First-principles data

Task: estimate the ωB97M-V//ωB97X-D3(BJ) result for the gas-phase dissociation InFBr → InBr + F (remark: not checked against measurements).
Answer: bond dissociation energy at 0 K 2.77 eV

Q: What does B2GP-PLYP-D3(BJ)//ωB97X-D3(BJ) give for the gas-phase dissociation Mo(PMe3) → Mo + PMe3 (remark: not checked against measurements; a ground state's spin is unsure)?
A: The bond dissociation energy at 0 K is 0.54 eV.